Simulation summary

| compound | symmetry | case | functional | distance between the Be-Te neighbours that the load stretches most (at 12.5% tensile strain) [Å] | distance between the Be-Te neighbours that the load stretches most (at 15% tensile strain) [Å] | distance between the Be-Te neighbours that the load stretches most (at 17.5% tensile strain) [Å] | distance between the Be-Te neighbours that the load stretches most (at 20% tensile strain) [Å] | distance between the Be-Te neighbours that the load stretches most (at 22.5% tensile strain) [Å] | distance between the Be-Te neighbours that the load stretches most (at 25% tensile strain) [Å] |
|---|---|---|---|---|---|---|---|---|---|
| beryllium telluride | F-43m, cubic | under [110] uniaxial tensile stress | r2SCAN | 2.593 | 2.626 | 2.660 | 2.696 | 2.733 | 2.771 |